the gas-phase dissociation CrO2I2⁺ (rearranged) → CrO2I + I⁺ was studied in ωB97M-V//ωB97X-D3(BJ) (remark: not checked against measurements; unsure, as CCSD(T) disagrees; the double hybrid and the other functionals disagree; includes a large, rough spin-orbit shift), where its D(0 K) equals 2.40 eV.
Within ωB97M-V//ωB97X-D3(BJ), the gas-phase dissociation BMe2(OSiMe3)⁺ → BMe(OSiMe3)⁺ + CH3 (remark: not checked against measurements) is found to have a D(0 K) of 0.27 eV.
GaI⁺ → Ga⁺ + I in the gas phase was studied in ωB97M-V//ωB97X-D3(BJ) (remark: not checked against measurements; the ion may have a lower form), where its D(0 K) equals 0.18 eV.
loss of F⁻ from gaseous VF₄⁻ to give VF₃ was studied in ωB97M-V//ωB97X-D3(BJ) (remark: not checked against measurements), where its D(0 K) equals 4.40 eV.
the gas-phase dissociation ZnCl(O2CH)⁺ (rearranged) → ZnCl⁺ + O2CH was studied in ωB97M-V//ωB97X-D3(BJ) (remark: not checked against measurements), where its D(0 K) equals 2.57 eV.
Within ωB97M-V//ωB97X-D3(BJ), the formation of CHFI⁺ by gas-phase elimination of atomic I from the rearranged molecular ion CHFI₂⁺ (remark: not checked against measurements) is found to have a D(0 K) of 0.80 eV.
Within ωB97M-V//ωB97X-D3(BJ), the gas-phase dissociation YCl3(NH3)⁺ → YCl2(NH3) + Cl⁺ (remark: not checked against measurements) is found to have a D(0 K) of 8.68 eV.
Cl⁺ elimination from ICl₂⁺ in vacuum to yield ICl was studied in ωB97M-V//ωB97X-D3(BJ) (remark: not checked against measurements), where its D(0 K) equals 4.91 eV.
Within ωB97M-V//ωB97X-D3(BJ), RuCl(NH₂)⁻ formation by gas-phase elimination of atomic Cl from RuCl₂(NH₂)⁻ (remark: not checked against measurements) is found to have a D(0 K) of 3.79 eV.
Within ωB97M-V//ωB97X-D3(BJ), anion fragmentation (IrO(OH)₂⁻ → IrO(OH) + OH⁻, gas phase) (remark: not checked against measurements; a ground state's spin is unsure) is found to have a D(0 K) of 3.09 eV.
the gas-phase dissociation HfH2F⁺ → HfH2 + F⁺ was studied in ωB97M-V//ωB97X-D3(BJ) (remark: not checked against measurements; spin-contaminated), where its D(0 K) equals 17.03 eV.
Within ωB97M-V//ωB97X-D3(BJ), loss of Br⁻ from gaseous TaOBr₂⁻ to give TaOBr (remark: not checked against measurements; a ground state's spin is unsure) is found to have a D(0 K) of 3.29 eV.
loss of Br⁻ from gaseous IrBr₄⁻ to give IrBr₃ was studied in ωB97M-V//ωB97X-D3(BJ) (remark: not checked against measurements), where its D(0 K) equals 3.02 eV.
Within ωB97M-V//ωB97X-D3(BJ), the reaction AlH₂(AsH₃)⁺(g) → AlH₂⁺(g) + AsH₃(g) (remark: not checked against measurements) is found to have a D(0 K) of 1.53 eV.
the reaction OsS⁺(g) → Os(g) + S⁺(g) was studied in ωB97M-V//ωB97X-D3(BJ) (remark: not checked against measurements; includes a large, rough spin-orbit shift; a ground state's spin is unsure), where its D(0 K) equals 5.75 eV.
Within ωB97M-V//ωB97X-D3(BJ), loss of F⁻ from gaseous GeF₂⁻ to give GeF (remark: not checked against measurements) is found to have a D(0 K) of 3.01 eV.
the gas-phase dissociation Mo(allyl)2⁻ → Mo(allyl)⁻ + allyl was studied in ωB97M-V//ωB97X-D3(BJ) (remark: not checked against measurements; a ground state's spin is unsure), where its D(0 K) equals 3.43 eV.
the gas-phase dissociation AlH2(nPr)⁺ → AlH(nPr) + H⁺ was studied in ωB97M-V//ωB97X-D3(BJ) (remark: not checked against measurements), where its D(0 K) equals 8.39 eV.
Within ωB97M-V//ωB97X-D3(BJ), the gas-phase dissociation H2SO4⁻ (in loosely held pieces) → SO2(OH) + OH⁻ (parent molecule: sulfuric acid) (remark: not checked against measurements) is found to have a D(0 K) of 3.96 eV.
Within ωB97M-V//ωB97X-D3(BJ), loss of I⁻ from gaseous PbI₂⁻ to give PbI (remark: not checked against measurements) is found to have a D(0 K) of 1.27 eV.
the gas-phase dissociation MnO(OH)2⁻ → MnO(OH)⁻ + OH was studied in ωB97M-V//ωB97X-D3(BJ) (remark: not checked against measurements; the double hybrid and the other functionals disagree), where its D(0 K) equals 3.54 eV.
the gas-phase dissociation tmeda⁺ → (CH3)2NCH2CH2N(CH2)CH3⁺ + H (parent molecule: tetramethylethylenediamine) was studied in ωB97M-V//ωB97X-D3(BJ) (remark: not checked against measurements), where its D(0 K) equals 1.79 eV.
the gas-phase dissociation BCl2I⁺ → BClI⁺ + Cl was studied in ωB97M-V//ωB97X-D3(BJ) (remark: not checked against measurements), where its D(0 K) equals 2.34 eV.
the gas-phase dissociation Pd(acac)2⁻ → Pd(acac) + acac⁻ (acac: acetylacetonato) was studied in ωB97M-V//ωB97X-D3(BJ) (remark: not checked against measurements), where its D(0 K) equals 1.77 eV.